DFT results

[revPBE+D3(BJ)] InGa5As6 in P3m1, Ge substituting for Ga (site 2 of 5), 1 in 20 (remark: doubtful: it includes the strain energy of another functional's geometry): substitutional energy = 1.06 eV
[PET-OMAD-S (machine-learned potential)] ReMoO6 in P4/nmm, Re-site vanadium, 1 in 4 (remark: doubtful: it relaxed to a cell whose proportions differ from the given one's by over 8%): substitutional energy = -0.78 eV
[rSCAN] SiGe2C in P-4m2, Si-site In, 1 in 8 (remark: doubtful: it includes the strain energy of another functional's geometry): substitutional energy = 1.76 eV
[GGA-PBEsol] Cu7Zn in P2/m, Cu-site Cd (site 1 of 5), 1 in 28: substitutional energy = 0.65 eV
[PBEsol+D3(BJ)] Ga2Al5As5Sb2 in Cm, Al-site Sn (site 1 of 5), 1 in 15 (remark: doubtful: it includes the strain energy of another functional's geometry): substitutional energy = 1.28 eV
[GGA-PBEsol] YNbO4 in P2/c, O-site H (4-fold site), 1 in 16 (remark: doubtful: it includes the strain energy of another functional's geometry): substitutional energy = 5.10 eV
[DFT-LDA] GeBi2Sb2Te7 in P-3m1, Te-site P (next to 3 Ge and 3 Sb), 1 in 21: substitutional energy = 0.93 eV
[PET-MAD-S 1.6 (machine-learned potential)] WSiC2 in P3m1, C-site N (next to 4 Si), 1 in 16: substitutional energy = -1.56 eV
[r2SCAN+D3(BJ)] WMoS2Te2 in Cm, Sb substituting for Mo, 1 in 6: substitutional energy = 4.69 eV
[GGA-PBE] WZ GaAs, Ga-site Pb, 1 in 24 (remark: doubtful: it includes the strain energy of another functional's geometry): substitutional energy = 1.40 eV
[GGA-PBEsol] ScCu2InO4 in P-3m1, Sc-site Zr, 1 in 4 (remark: doubtful: it includes the strain energy of another functional's geometry): substitutional energy = 1.13 eV
[PET-OMat-S (machine-learned potential)] ZrSi2 in Fddd, Si-site Ga, 1 in 24: substitutional energy = 0.39 eV